First-principles data

formula; functional; remark; result
reaction Ti(N(CH3)2)2(NH3)Cl* → Ti(N(CH3)2)2(NH3)* + Cl* on N/Ti-terminated TiN(100); rev-vdW-DF2; -; "TS Ti···Cl distance (bond cleavage) 3.89 Å; absolute value of the transition-state imaginary frequency, frozen slab 44 cm^-1; Q_ads^TS (Bader, net) -0.31 e; ΔE_ZPE‡ for the forward reaction -0.03 eV"
reaction Ti(N(CH3)2)2Cl2* → Ti(N(CH3)2)2Cl* + Cl* on Al-terminated γ-TiAl(110); rev-vdW-DF2; -; "TS Ti···Cl distance (bond cleavage) 3.42 Å; absolute value of the transition-state imaginary frequency, frozen slab 83 cm^-1; Q_ads^TS (Bader, net) -1.94 e; ΔE_ZPE‡ for the forward reaction -0.03 eV"
TiCl3* → TiCl2* + Cl* on the Si-terminated C54-TiSi2(111) surface; rev-vdW-DF2; "the saddle has no imaginary mode on a rigid slab; an earlier saddle may be higher; the saddle is mainly another motion than the bond's breaking"; "TS Ti···Cl distance (bond cleavage) 2.62 Å; Q_ads^TS (Bader, net) -0.44 e; ΔE_ZPE‡ for the forward reaction -0.02 eV"